Simulation summary

Compound, Case, Method, Remark, 0 K thermochemical limit for the reaction [eV]
the gas-phase dissociative ionization e⁻ + CF3CH2CF3 → CF3CH2 + CF3⁺ + 2 e⁻, "parent molecule: 1,1,1,3,3,3-hexafluoropropane", CCSD(T)//ωB97X-D3(BJ), -, 13.25
the gas-phase dissociative ionization e⁻ + AlCl(NiPr2) → AlCl⁺ + NiPr2 + 2 e⁻, -, r2SCAN-D4//ωB97X-D3(BJ), not checked against measurements, 10.92
electron-impact cracking of CH2FI gas to CHFI⁺ + H + 2e⁻, -, CCSD(T)//ωB97X-D3(BJ), -, 12.26
electron-attachment-induced fragmentation of vapor-phase CF3I into CF2I⁻ and neutral F, -, CCSD(T)//ωB97X-D3(BJ), not checked against measurements, 2.63
electron-attachment-induced fragmentation of vapor-phase ZrF3(NH2) into ZrF2(NH2)⁻ and neutral F, -, CCSD(T)//ωB97X-D3(BJ), not checked against measurements, 5.94
gas-phase dipolar dissociation e⁻ + IrCl3(NH2) → IrCl3⁻ + NH2⁺ + e⁻, -, CCSD(T)//ωB97X-D3(BJ), not checked against measurements; a ground state's spin is unsure, 10.32
the gas-phase dissociative ionization e⁻ + ZnMe(NEtMe) → Zn(NEtMe) + CH3⁺ + 2 e⁻, -, B2GP-PLYP-D3(BJ)//ωB97X-D3(BJ), not checked against measurements, 12.96
the gas-phase ion-pair formation e⁻ + SnH3(OMe) → SnH2(OMe)⁺ + H⁻ + e⁻, -, PBE0-D3(BJ)//ωB97X-D3(BJ), not checked against measurements, 9.75
gas-phase dissociative electron attachment e⁻ + C3H8 → nPr + H⁻, parent molecule: propane, PBE0-D3(BJ)//ωB97X-D3(BJ), not checked against measurements, 3.55
electron-impact polar dissociation of PO gas to O⁻ + P⁺, -, B2GP-PLYP-D3(BJ)//ωB97X-D3(BJ), not checked against measurements, 15.01
gas-phase ion-pair formation e⁻ + AlH(OSiMe3) → AlH⁺ + OSiMe3⁻ + e⁻, -, CCSD(T)//ωB97X-D3(BJ), not checked against measurements, 9.57
gas-phase ion-pair process e⁻ + Mo(NH2)2 → Mo(NH2)⁺ + NH2⁻ + e⁻, -, CCSD(T)//ωB97X-D3(BJ), not checked against measurements, 9.68